First-principles data

DFT-PBEsol gives the 8-formula-unit SrTiO3 perovskite supercell with 2 Sn substituted for Ti (unstressed Cc phase, one quasi-random configuration, a ≤ b ≤ c in the pseudocubic frame) (remark: the same calculation in PBEsol on the r2SCAN+rVV10 structure missed its lab check) an ε∞,aa of 5.42, a clamped-ion permittivity along the b axis of 5.54 and an optical permittivity ε∞ along c of 5.54.

DFT (LDA) gives anatase TiO2:Te (1 Te_Ti per 16 f.u.) (fully relaxed, P-4m2, axes of the ideal anatase cell, a ≤ b) (remark: the same calculation in PBEsol on the r2SCAN+rVV10 structure missed its lab check; functionals give different space groups; the gap is narrow, which makes responses unsure) an ε∞,aa of 7.52, a clamped-ion permittivity along the b axis of 7.52 and an optical permittivity ε∞ along c of 6.71.

PBEsol on r2SCAN+rVV10 geometries predicts that the Ruddlesden-Popper phase Sr4Ti3O10 with 1 Sn substituted for Ti in a cell of 2 formula units (SG C2/m, stress = 0, ideal RP axes a ≤ b) (remark: this method missed its lab check) has an ε∞,aa of 5.36, a clamped-ion permittivity along the b axis of 5.36 and an optical permittivity ε∞ along c of 5.20.

DFT (LDA) gives an anatase cell of 8 TiO2 units in which indium replaces 2 of the titanium atoms and 1 oxygen atom is missing (relaxed to zero stress, lowest-energy configuration sampled, SG P1, axes as in ideal anatase, a ≤ b) (remark: the same calculation in PBEsol on the r2SCAN+rVV10 structure missed its lab check; the anatase cell is probably only metastable; the anatase cell is partly reconstructed) an ε∞,aa of 5.43, a clamped-ion permittivity along the b axis of 5.33 and an optical permittivity ε∞ along c of 5.52.

PBEsol on r2SCAN+rVV10 geometries gives anatase TiO2 with 2 Gd for Ti and 1 O vacancy in 12 formula units (lowest arrangement found, stress-free, space group P1, the ideal anatase cell's axes a ≤ b) (remark: this method missed its lab check; the anatase cell is partly reconstructed) an ε∞,aa of 5.98, a clamped-ion permittivity along the b axis of 5.74 and an optical permittivity ε∞ along c of 6.02.

PBEsol on r2SCAN+rVV10 geometries gives perovskite CaHfO3 ((001) film at +2% biaxial strain, space group P21/m, pseudocubic axes a ≤ b) (remark: this method missed its lab check) an ε∞,aa of 4.46, a clamped-ion permittivity along the b axis of 4.41 and an optical permittivity ε∞ along c of 4.43.

DFT (LDA) predicts that anatase TiO2 ((001) film strained 50% of the way to the lattice of SrVO3, space group I41/amd, the ideal anatase cell's axes a ≤ b) (remark: the same calculation in PBEsol on the r2SCAN+rVV10 structure missed its lab check) has an ε∞,aa of 6.91, a clamped-ion permittivity along the b axis of 6.91 and an optical permittivity ε∞ along c of 6.32.

PBEsol on r2SCAN+rVV10 geometries gives rutile TiO2 with 1 Te for Ti in 8 formula units (stress-free, space group Cm, the ideal rutile cell's axes a ≤ b) (remark: this method missed its lab check) an ε∞,aa of 7.77, a clamped-ion permittivity along the b axis of 7.77 and an optical permittivity ε∞ along c of 10.16.

DFT-PBEsol predicts that SrTiO3 perovskite (2 Ga_Ti + 1 O vacancy per 4 f.u.) (lowest arrangement found, stress-free, space group Amm2, pseudocubic axes a ≤ b ≤ c) (remark: the same calculation in PBEsol on the r2SCAN+rVV10 structure missed its lab check) has an ε∞,aa of 4.77, a clamped-ion permittivity along the b axis of 5.04 and an optical permittivity ε∞ along c of 4.60.

DFT (LDA) predicts that rutile TiO2 with 2 Dy for Ti and 1 O vacancy in 12 formula units (lowest arrangement found, stress-free, space group P1, the ideal rutile cell's axes a ≤ b) (remark: the same calculation in PBEsol on the r2SCAN+rVV10 structure missed its lab check; the rutile cell is partly reconstructed; the rutile cell can't hold a distortion that may lower it) has an ε∞,aa of 6.09, a clamped-ion permittivity along the b axis of 6.06 and an optical permittivity ε∞ along c of 6.73.

PBEsol on r2SCAN+rVV10 geometries predicts that rutile TiO2 ((001) film, -3% biaxial strain, space group P42/mnm, ideal rutile axes with a ≤ b) (remark: this method missed its lab check) has an ε∞,aa of 7.69, a clamped-ion permittivity along the b axis of 7.69 and an optical permittivity ε∞ along c of 8.64.

DFT-PBEsol gives perovskite-type NdGaO3 (space group Pnma, zero stress, pseudocubic axes with a ≤ b ≤ c) (remark: the same calculation in PBEsol on the r2SCAN+rVV10 structure missed its lab check) an ε∞,aa of 4.78, a clamped-ion permittivity along the b axis of 4.91 and an optical permittivity ε∞ along c of 4.91.

DFT-PBEsol gives the 8-formula-unit anatase TiO2 cell containing 1 substitutional Sc_Ti and 1 interstitial Li_i (relaxed to zero stress, lowest-energy configuration sampled, SG P1, axes as in ideal anatase, a ≤ b) (remark: the same calculation in PBEsol on the r2SCAN+rVV10 structure missed its lab check; functionals give different space groups) an ε∞,aa of 6.38, a clamped-ion permittivity along the b axis of 6.29 and an optical permittivity ε∞ along c of 5.80.

DFT-PBEsol predicts that perovskite (CaTiO3)_8 containing 4 Ca-site Y and 4 Ti-site Al (one SQS supercell relaxed to zero stress, P1 symmetry, pseudocubic a ≤ b ≤ c) (remark: the same calculation in PBEsol on the r2SCAN+rVV10 structure missed its lab check) has an ε∞,aa of 5.03, a clamped-ion permittivity along the b axis of 5.07 and an optical permittivity ε∞ along c of 5.02.

DFT-PBEsol predicts that Ruddlesden-Popper-type Ba3Hf2O7 ((001) film at +2% biaxial strain, space group Cmcm, the ideal Ruddlesden-Popper cell's axes a ≤ b) (remark: the same calculation in PBEsol on the r2SCAN+rVV10 structure missed its lab check; functionals give different space groups) has an ε∞,aa of 4.49, a clamped-ion permittivity along the b axis of 4.49 and an optical permittivity ε∞ along c of 4.58.

PBEsol on r2SCAN+rVV10 geometries gives rutile TiO2 with 1 Y for Ti and 1 interstitial H in 8 formula units (lowest arrangement found, stress-free, space group P1, the ideal rutile cell's axes a ≤ b) (remark: this method missed its lab check) an ε∞,aa of 6.20, a clamped-ion permittivity along the b axis of 6.26 and an optical permittivity ε∞ along c of 7.05.

DFT-PBEsol predicts that Be-substituted rocksalt MgO (2 Be_Mg per 16-f.u. cell) ((111) epilayer with -2% biaxial strain, single SQS realization, P1 symmetry, pseudocubic lattice constants a ≤ b ≤ c) (remark: the same calculation in PBEsol on the r2SCAN+rVV10 structure missed its lab check) has an ε∞,aa of 3.18, a clamped-ion permittivity along the b axis of 3.18 and an optical permittivity ε∞ along c of 3.20.

DFT-PBEsol predicts that perovskite SrHfO3 ((110) film at 0% biaxial strain, space group P-1, pseudocubic axes a ≤ b) (remark: the same calculation in PBEsol on the r2SCAN+rVV10 structure missed its lab check) has an ε∞,aa of 4.42, a clamped-ion permittivity along the b axis of 4.45 and an optical permittivity ε∞ along c of 4.45.

DFT (LDA) predicts that an anatase cell of 12 TiO2 units in which beryllium replaces 1 of the titanium atoms and 1 oxygen atom is missing (most stable of the configurations considered, cell and ions relaxed without stress, Cm (No. 8), a ≤ b along the ideal anatase axes) (remark: the same calculation in PBEsol on the r2SCAN+rVV10 structure missed its lab check) has an ε∞,aa of 6.20, a clamped-ion permittivity along the b axis of 6.00 and an optical permittivity ε∞ along c of 5.77.

DFT-PBEsol predicts that the 8-formula-unit SrTiO3 perovskite supercell with 3 Hf substituted for Ti (one SQS supercell relaxed to zero stress, P1 symmetry, pseudocubic a ≤ b ≤ c) (remark: the same calculation in PBEsol on the r2SCAN+rVV10 structure missed its lab check) has an ε∞,aa of 5.28, a clamped-ion permittivity along the b axis of 5.29 and an optical permittivity ε∞ along c of 5.35.

PBEsol on r2SCAN+rVV10 geometries predicts that perovskite-type LaAlO3 (biaxially strained (111) film, ε = -2%, space group C2/m, pseudo-cubic frame with a ≤ b ≤ c) (remark: this method missed its lab check; its symmetry isn't settled) has an ε∞,aa of 4.80, a clamped-ion permittivity along the b axis of 4.83 and an optical permittivity ε∞ along c of 4.83.

DFT-PBEsol predicts that a rutile TiO2/HfO2 (110) superlattice (repeated bilayers of 1 and 1 cation planes, free of stress, Pm symmetry, axes follow the ideal rutile cell, labeled so that a ≤ b) (remark: the same calculation in PBEsol on the r2SCAN+rVV10 structure missed its lab check) has an ε∞,aa of 5.37, a clamped-ion permittivity along the b axis of 5.37 and an optical permittivity ε∞ along c of 6.27.

PBEsol on r2SCAN+rVV10 geometries gives anatase TiO2 with 1 In for Ti and 1 Sb for Ti in 8 formula units (lowest arrangement found, stress-free, space group P1, the ideal anatase cell's axes a ≤ b) (remark: this method missed its lab check) an ε∞,aa of 5.97, a clamped-ion permittivity along the b axis of 5.85 and an optical permittivity ε∞ along c of 5.58.

DFT-PBEsol predicts that perovskite SrTiO3:Al,Nb (1 Al_Ti + 1 Nb_Ti per 8 f.u.) (min-energy config. found, stress = 0, SG Pm, axes apc ≤ bpc ≤ cpc) (remark: the same calculation in PBEsol on the r2SCAN+rVV10 structure missed its lab check) has an ε∞,aa of 5.78, a clamped-ion permittivity along the b axis of 5.78 and an optical permittivity ε∞ along c of 5.92.

DFT (LDA) predicts that rutile TiO2 ((101) film strained 50% of the way to the lattice of SnO2, space group P1, the ideal rutile cell's axes) (remark: the same calculation in PBEsol on the r2SCAN+rVV10 structure missed its lab check; its symmetry isn't settled) has an ε∞,aa of 7.07, a clamped-ion permittivity along the b axis of 7.09 and an optical permittivity ε∞ along c of 8.84.

PBEsol on r2SCAN+rVV10 geometries predicts that the anatase phase of TiO2 ((001) film clamped to the lattice of LaNiO3, space group I41/amd, the ideal anatase cell's axes a ≤ b) (remark: this method missed its lab check) has an ε∞,aa of 6.89, a clamped-ion permittivity along the b axis of 6.89 and an optical permittivity ε∞ along c of 6.35.

DFT-PBEsol gives perovskite SrTiO3:Sc,Nb (1 Sc_Ti + 1 Nb_Ti per 4 f.u.) (most favorable arrangement found, cell and ions relaxed, space group P1, referred to pseudo-cubic axes a ≤ b ≤ c) (remark: the same calculation in PBEsol on the r2SCAN+rVV10 structure missed its lab check) an ε∞,aa of 5.44, a clamped-ion permittivity along the b axis of 5.45 and an optical permittivity ε∞ along c of 5.56.

DFT-PBEsol predicts that Ruddlesden-Popper-type Ca3Hf2O7 ((001) film at 0% biaxial strain, space group Cmc21, the ideal Ruddlesden-Popper cell's axes a ≤ b) (remark: the same calculation in PBEsol on the r2SCAN+rVV10 structure missed its lab check) has an ε∞,aa of 4.22, a clamped-ion permittivity along the b axis of 4.22 and an optical permittivity ε∞ along c of 4.14.

DFT (LDA) gives perovskite-type LaScO3 (0% biaxial strain in the (001) film plane, Pnma symmetry, axes of the pseudocubic cell with a ≤ b) (remark: the same calculation in PBEsol on the r2SCAN+rVV10 structure missed its lab check) an ε∞,aa of 5.15, a clamped-ion permittivity along the b axis of 5.00 and an optical permittivity ε∞ along c of 5.15.

DFT-PBEsol predicts that perovskite SrTiO3 with 1 In for Ti and 1 Ta for Ti in 8 formula units (lowest arrangement found, stress-free, space group P1, pseudocubic axes a ≤ b ≤ c) (remark: the same calculation in PBEsol on the r2SCAN+rVV10 structure missed its lab check; functionals give different space groups) has an ε∞,aa of 5.64, a clamped-ion permittivity along the b axis of 5.62 and an optical permittivity ε∞ along c of 5.42.

DFT-PBEsol gives Ba-doped rutile TiO2 with 1 Ba replacing Ti and 2 interstitial H per 8 formula units (most stable ordering identified (Cm), optimized at zero stress, undistorted rutile axes labeled so that a ≤ b) (remark: the same calculation in PBEsol on the r2SCAN+rVV10 structure missed its lab check; the rutile cell is partly reconstructed) an ε∞,aa of 5.39, a clamped-ion permittivity along the b axis of 5.62 and an optical permittivity ε∞ along c of 5.91.

DFT-PBEsol predicts that rutile TiO2 ((101) film strained 50% of the way to the lattice of MoO2, space group P1, the ideal rutile cell's axes) (remark: the same calculation in PBEsol on the r2SCAN+rVV10 structure missed its lab check) has an ε∞,aa of 6.75, a clamped-ion permittivity along the b axis of 6.91 and an optical permittivity ε∞ along c of 8.61.